Within r2SCAN, TlNi2Se2 (I4/mmm) (no spin) is found to have a mass per unit volume of 7.92 g/cm3, an E_coh per atom of 3.58 eV per atom and a density of states at the Fermi level of 0.898 per eV per atom.

Within r2SCAN, CrWO4 (P2/c) is found to have a calculated band gap of 0.0 eV.

Within r2SCAN, NaFeF3 (Cmcm) is found to have a mass per unit volume of 3.89 g/cm3, an E_hull (compound itself excluded from the hull) of 29 meV atom⁻¹ and an E_coh per atom of 4.29 eV per atom.

Pb4Cu3MnO12 (R3) was studied in r2SCAN, where its ΔH_f equals -1.0 eV per atom.